DFT results

[DFT (PBE)] Rb2NiAs2 in Cmcm: volume per atom = 30 Å3/atom
[hybrid DFT (HSE06)] Cu2ZnSnSeS3 in P1: volume per atom = 21 Å3/atom
[DFT (r2SCAN)] CaVHO2 in P4/mmm: volume per atom = 10 Å3/atom
[vdW-DF-cx] NaCu2TaSe4 in I-42m: volume per atom = 23 Å3/atom